Simulation summary

scalar-relativistic LDA predicts that the Fe + Au system (two neutral atoms in free space) (lowest electronic state found, relative to the separate atoms) (remark: not checked against measurements) has an interatomic potential at 0.8 Å of 424.8 eV, an interatomic potential at 0.9 Å of 252.1 eV, an interatomic potential at 1 Å of 153.6 eV, an interatomic potential at 1.1 Å of 95.41 eV, an interatomic potential at 1.2 Å of 59.88 eV and an interatomic potential at 1.3 Å of 37.18 eV. harmonic transition-state theory on rev-vdW-DF2 predicts that the elementary step *AlH3(N(CH3)3) → *AlH3 + *N(CH3)3 on the (0001) surface of cobalt (remark: this method missed its lab check on barriers; it probably has a faster way to split; no saddle, and the path may rise further) has a log10 k_fwd (s⁻¹) at 200 °C of -2.1, a log10 k_fwd (s⁻¹) at 300 °C of 0.7, a log10 k_fwd (s⁻¹) at 400 °C of 2.6, a log10 of the reverse reaction rate per site in s⁻¹ at unit coverages and 300 °C of 7.7 and a common logarithm of the reaction probability per molecule striking the surface from the gas at 300 °C of 0.0. ωB97X-D3(BJ) predicts that gaseous AlMe2(NEt2)⁻ (doublet, anion of: (diethylamido)dimethylaluminium) (remark: the ion is at best metastable) has an Al–C distance (center to ligand) of 2.006 angstrom, a d(Al–N) of 1.854 angstrom, an angle C-Al-C of 113 degrees and a C-Al-N bond angle of 109 degrees. TASK on r2SCAN geometries gives SnO2 (P42/mnm) with Se on 2.08% of the O sites (1.1×10²¹ cm⁻³) (periodic array of neutral dopants, at the undoped r2SCAN lattice, site symmetry m, no spin-orbit coupling) (remark: not checked against measurements; another form is close in energy, and other methods may prefer it) a no. of free carriers per dopant (host conduction or valence band) of 0.00. rev-vdW-DF2 predicts that pseudomorphic Ni on graphene (remark: the same calculation in r2SCAN+rVV10 missed its lab check on wetting) has a ΔE per atom for adding monolayer 1 from unstrained bulk metal (< 0 for wetting) of 1.31 eV, a per-atom energy of added monolayer 2 with the unstrained bulk metal as zero of 0.01 eV, a per-atom energy of added monolayer 3 with the unstrained bulk metal as zero of 0.03 eV and a change in surface free energy from the first ML at 0 K, with the metal chemical potential set to the bulk metal of 4.00 J/m2. detailed balance with unit sticking on RPBE//rev-vdW-DF2 predicts that H2O adsorbed on the W (110) facet (remark: the same calculation in rev-vdW-DF2 missed its lab check on binding energies) has a log10 of the thermal desorption rate constant k_des in s⁻¹ at 200 °C of 12.4, a log10 of the thermal desorption rate constant k_des in s⁻¹ at 300 °C of 12.8 and a log10 of the thermal desorption rate constant k_des in s⁻¹ at 400 °C of 13.1. PBE0-D3(BJ)//ωB97X-D3(BJ) gives the electron-attachment-induced cleavage of vapor-phase BCl2(NSi2H6) into neutral BCl(NSi2H6) and the atomic chlorine anion (remark: not checked against measurements) a thermochemical threshold at 0 K of 1.53 eV. ωB97M-V//ωB97X-D3(BJ) predicts that the gas-phase dissociation Si(OMe)2(OEt) → Si(OMe)2 + OEt (remark: not checked against measurements; a structure keeps a stray imaginary mode) has a ΔE_diss(0 K) of 2.58 eV. DFT (r2SCAN) gives an O atom (bonded to 3 In and 1 Zn; 3.44 Å from the defect) at interstitial H (charge +1; as a hydroxyl; nearest metals In at 2.5 Å, In at 2.7 Å, In at 2.8 Å, Zn at 2.8 Å and In at 2.9 Å) in amorphous In-Ga-Zn oxide (In:Ga:Zn = 2:1:2) (remark: not checked against measurements; a learned potential made the glass; includes a lasting rearrangement of the glass; without the cell's charged background, about 0.2 eV higher per unit of positive charge; with the core hole its sign may differ) an initial-state ΔBE(O 1s) vs. the O mean in the defect-free film of 0.15 eV and an O 1s binding energy shift without final-state effects, relative to the same atom in the absence of the defect of 0.07 eV. r2SCAN+rVV10 gives one Ne atom in a-HfSiO4 (at one cell's bottleneck, in a ring of 4 Hf, 2 Si and 6 O atoms, centred 1.99 Å from the nearest atom of the undisturbed glass, closest contact Ne to O 2.41 Å, at the transition state) (remark: a learned potential made the glass) an ω_harm of the guest (highest mode, fixed host) of 290 1/cm and a 2nd highest harmonic normal-mode frequency of the gas species with the glass network fixed of 160 1/cm. B2GP-PLYP-D3(BJ)//ωB97X-D3(BJ) predicts that gaseous Ga(NH2)2 (name: diamidogallium) (remark: not checked against measurements) has a VIE of 7.84 eV, an adiabatic ionization energy of 6.59 eV, an EA_vert of 0.98 eV, an adiabatic electron affinity (AEA) of 1.41 eV and an anion vertical electron detachment energy (VEDE) of 1.76 eV. RPBE//rev-vdW-DF2 predicts that Mo(PF3)6(g) + 18 CH3CH2OH(g) → Mo(s) + 18 CH3CHO(g) + 6 PH3(g) + 18 HF(g) (remark: this method missed its lab check, putting depositions too far uphill) has an E_elec(products) − E_elec(reactants) of 21.86 eV, a free energy of reaction, ΔG_r, at 200 °C and a partial pressure of 1 bar for each gas of 1.12 eV, a free energy of reaction, ΔG_r, at 300 °C and a partial pressure of 1 bar for each gas of -2.44 eV and a free energy of reaction, ΔG_r, at 400 °C and a partial pressure of 1 bar for each gas of -6.01 eV. detailed balance with unit sticking on rev-vdW-DF2 predicts that BH2OC(CH3)(CHC(CH3)(O)) on Ni(111) (remark: this method missed its lab check on binding energies) has a log10 of the thermal desorption rate constant k_des in s⁻¹ at 200 °C of 2.8, a log10 of the thermal desorption rate constant k_des in s⁻¹ at 300 °C of 5.7 and a log10 of the thermal desorption rate constant k_des in s⁻¹ at 400 °C of 7.6. RPBE on rescaled r2SCAN geometries gives a free-standing [001] NW (diameter 0.62 nm) of platinum silicide (PtSi) [Pnma] (12 atoms per repeat, as Pt6Si6, 300 K, current along the wire) (remark: not checked against measurements; partly reconstructed from the ideal cut) a ballistic conductance G_b with E_F shifted by -0.2 eV of 1.44 G₀, a ballistic conductance G_b with E_F shifted by -0.1 eV of 0.832 G₀, a ballistic conductance G_b with E_F shifted by +0.1 eV of 0.831 G₀ and a ballistic conductance G_b with E_F shifted by +0.2 eV of 1.37 G₀. r2SCAN+rVV10//rev-vdW-DF2 gives cyclo[CCHCHCHCH] adsorbed on Ni/Si-terminated NiSi(111) precovered with 13.0 Si per nm² (1.16 nm² cell) (remark: the same calculation in rev-vdW-DF2 missed its lab check on clean surfaces) a formation energy referenced to gas-phase CH4 and H2 of 6.36 eV and a change in adsorption energy relative to the clean surface (positive = weaker binding) of 0.56 eV. r2SCAN+rVV10 gives a free-standing (011) film of 8 cation layers cut from polar orthorhombic (Pca21) ZrO2 (polar axis c, with 2 × (OH⁻ added on the positive face and H⁺ added on the negative face) per 38 Å² cell) (remark: not checked against measurements) a mean metal–ligand bond distance ⟨d⟩ in metal layer 7 numbered from the positive polar face of 2.141 angstrom and a mean metal–ligand bond distance ⟨d⟩ in metal layer 8 numbered from the positive polar face of 2.074 angstrom.